Calculated properties

Compound & Case & Functional & Remark & Result \\
\hline
gaseous NOI & name: iodooxonitrogen & ωB97M-V//ωB97X-D3(BJ) & - & N 2p character of the excess-electron orbital in the fragmented anion 62 %; O 2p character of the excess-electron orbital in the fragmented anion 37 %; r$_{rms}$ of the excess-electron orbital (fragmented anion) 1.1 angstrom \\
the gas-phase reaction PdMe2(tmeda) → PdMe2 + tmeda & tmeda: tetramethylethylenediamine & ωB97M-V//PBE0-D3(BJ) & not checked against measurements & bond strength as the dissociation enthalpy at T = 298 K 177.0 kJ mol⁻¹; reaction free energy at 298 K and 1 bar 115 kJ mol⁻¹; reaction free energy at 500 K and 1 bar 75 kJ mol⁻¹; reaction free energy at 700 K and 1 bar 36 kJ mol⁻¹ \\
the aqueous conversion of [Cu(NH3)2(OH)(H2O)2]⁺ (square pyramidal, doublet) to [Cu(NH3)2(OH)(H2O)]⁺ (square planar, doublet) & balanced by liquid water & LC-ωPBE-D3(BJ)/SMD//B3LYP-D4 with no outer waters & not checked against measurements & standard Gibbs free energy change at 25 °C -5.5 kJ mol⁻¹ \\
Co_Si substitutional defect at the coincidence-site-lattice interface of Si-terminated CoSi$_2$(111) and Ti(0001) & 0.86 nm² per antisite atom, 7:12 coincidence of surface unit cells, 10.9° in-plane rotation, strain in Ti of -2.2% and -2.2% & r²SCAN & not checked against measurements; an idealized interface, with no sites tried inside the Ti; the partner has distorted; the host has moments that may be an artifact; the interface was relaxed in a higher electronic state; the conductor would break within itself first & free-surface segregation energy from a substitutional site in bulk CoSi2 (negative if bound) (antisite atom on the Ti fracture surface) 0.70 eV \\
m-hafnium(IV) oxide & substitutional Au impurity at the Hf site (Au$_{Hf}$), charge -2, spin 1/2, about C1 symmetry, nucleus: O with 3 Hf at 2.08 to 2.22 Å and 1 Au at 2.09 Å, 2.09 Å from the atom with the most spin & PBEsol on HSE06 geometries & - & a$_{iso}$(¹⁷O) -43.3 MHz; ¹⁷O anisotropic HFCC A$_{aniso}$ (A∥ = A$_{iso}$ + 2A_aniso) -12.5 MHz; electric quadrupole interaction constant eQV_zz/h of O-17 -2.85 MHz; net spin within the atom's Voronoi cell 0.079 electrons \\
NH$_3$ adsorbate on a bare (001)-oriented slab of β-Mo$_2$N-structured tetragonal W$_2$N & molecularly adsorbed at 0.68 per nm² & rev-vdW-DF2 & the surface is metastable, as it has a lower form & shortest bond from adsorbate N to surface W 2.25 angstrom \\
outward C diffusion step at the CoSi(100) surface terminated by Co and Si & C areal density 1.3 nm⁻², from the energetically preferred site 2.15–4.3 Å below the surface to that in the top 2.15 Å & r2SCAN+rVV10 + harmonic transition-state theory on rescaled rev-vdW-DF2 geometries and vibrations & not checked against measurements; the slab may have a lower magnetic state & log10 of the rate coefficient in 1/s at 200 °C 9.6; log10 of the rate coefficient in 1/s at 300 °C 10.3; log10 of the rate coefficient in 1/s at 400 °C 10.7 \\
a-Ga-Zn-O (cation ratio Ga:Zn = 1:2) & O atom (neighbours Ga at 1.86 Å (which has 5 O), Zn at 1.91 Å (4 O), Zn at 1.94 Å (4 O); 2.46 Å from the defect) at interstitial H (charge 0; as H on metal; nearest metals Zn at 1.8 Å, Zn at 1.8 Å, Zn at 2.0 Å, Zn at 2.6 Å and Ga at 2.8 Å) & LAK on r2SCAN geometries & a learned potential made the glass; the structure isn't a minimum in HSE06; this form is never the stable one in HSE06 & spin-up minus spin-down s-electron count in the atomic PAW sphere 0.002 electrons; l = 1 projected spin population in the atom's PAW augmentation sphere 0.071 electrons \\